compound; symmetry; system; theory; paramagnet's gap by DMFT [eV]; paramagnet's largest lasting local moment along one axis by DMFT [μB]; largest instantaneous local moment along one axis by DMFT [μB]
NiFe₄; I4/m; double counting: fixed, bands: r2scan, kelvin: 300; r2SCAN+DMFT at 300 K with a fixed double counting, paramagnetic; 0.0; 1.85; 2.41